First-principles data

compound & symmetry & method & difference 1/ε∞ − 1/ε0 behind the cooling \\
\hline
AlGe8Sb & Pmn21 & r²SCAN+rVV10 & 0.0009 \\